Simulation summary

Zr segregant at the coincidence interface between Rh(111) and β-Si3N4(0001), one solute atom per 1.56 nm², matched at 25:3 surface cells, rotated by 30°, Si3N4 strained by 2% and 2% / DFT-r2SCAN (remark: this method missed its lab check; an idealized interface, with no sites tried inside the Si3N4; the host has moments that may be an artifact; the fracture surfaces are metastable; includes a transfer of charge that parted faces wouldn't have) / Rice-Wang change in work of separation per solute atom, solute on the Si3N4 fracture surface (negative if embrittling) 1.22 eV / ΔW_sep (solute on the Si3N4 fracture surface) 0.13 J m-2
GaN, complex formed by a Be atom occupying a Ga lattice site and a Fe atom occupying a Ga lattice site (Be_Ga–Fe_Ga), charge -1, spin 5/2, about C1 symmetry, nucleus: Fe with 4 N at 1.95 to 1.99 Å, part of the defect and with the most spin / DFT-HSE06 (remark: transition-metal guests' couplings missed their lab check; the orbital term is left out, and may be large) / A_iso(⁵⁷Fe) -15.1 MHz / anisotropic ⁵⁷Fe hyperfine coupling constant b (A∥ = a + 2b) 0.06 MHz
non-crystalline In–Ga–Zn oxide with [In]:[Ga]:[Zn] = 3:2:1, O atom (neighbours Ga at 1.84 Å (which has 4 O), In at 2.11 Å (6 O), In at 2.14 Å (5 O); 2.73 Å from the defect) at an O vacancy (charge 0; the missing O was bonded to 1 In and 2 Ga; nearest metals In at 1.7 Å, Ga at 1.8 Å, Ga at 2.6 Å, Ga at 3.1 Å and In at 3.8 Å), 1 eV broadening, energy scale calibrated to ZnO's measured peak / LAK with a full core hole on r2SCAN geometries (remark: such values missed their lab check; a learned potential made the glass) / O K-edge XAS peak position (5th of 5 peaks) 546.7 eV
zinc-blende BP [F-43m], W on B's site, neutral, 1 unpaired electron / HSE06 (partly with r2SCAN force constants) + T-matrix (remark: not checked against measurements; leaves out scattering by the defect's spin or reorientation; rough, as its electronic state depends on the k-points; the force constants are rough) / lowest resonant phonon-scattering frequency, sharp or broad, from the scattering phase shifts 3.0 THz